At the DFT-r2SCAN level, the (100) surface of HfAgZn (space group I4mm) (7.6 Å film) shows a surface energy of 1.73 J/m2.

According to optB88-vdW, the (110) surface plane of MgRuNiAl intermetallic (space group F-43m) (12.6 Å thin film) (remark: doubtful: it includes the strain energy of another functional's geometry) has a surface energy of 1.99 J/m2.

According to DFT-r2SCAN, the (110) surface plane of barium holmium tantalate (space group Fm-3m) (5.9 Å thin film) has a surface energy of 1.38 J/m2.

At the DFT-r2SCAN level, the (001) surface plane of Nb3CN2 (space group Immm) (9.4 Å thin film) shows a surface energy of 1.97 J/m2.

At the DFT-PBEsol level, the (110) surface plane of Ti4Rh5Al intermetallic (space group P4/mmm) (4.1 Å thin film) shows a surface energy of 2.16 J/m2.

At the DFT-r2SCAN level, the (110) surface plane of Ta3Nb4Rh intermetallic (space group P4/mmm) (9.2 Å thin film) shows a surface energy of 2.42 J/m2.

According to DFT (LDA), the (110) surface plane of VPd5Cu4 intermetallic (space group P4/mmm) (8.5 Å thin film) (remark: doubtful: it includes the strain energy of another functional's geometry) has a surface energy of 2.10 J/m2.

At the AM05 level, the (100) surface plane of SrRhZn intermetallic (space group P4/nmm) (4.5 Å thin film) (remark: doubtful: it includes the strain energy of another functional's geometry) shows a surface energy of 1.08 J/m2.

According to DFT-PBEsol, the (10-10) surface of Fe2Mo (space group P63/mmc) (8.0 Å film) has a surface energy of 3.39 J/m2.

At the r2SCAN+SOC level, the (110) surface plane of indium telluride (In3Te) (space group P4/mmm) (5.6 Å thin film) shows a surface energy of 0.28 J/m2.

At the r2SCAN+SOC level, the (001) surface plane of Ta4In intermetallic (space group I4/m) (6.9 Å thin film) shows a surface energy of 2.50 J/m2.

According to DFT-HSE06, the (110) surface plane of HgGeSb2 (space group I-42d) (9.0 Å thin film) (remark: doubtful: it includes the strain energy of another functional's geometry) has a surface energy of 0.40 J/m2.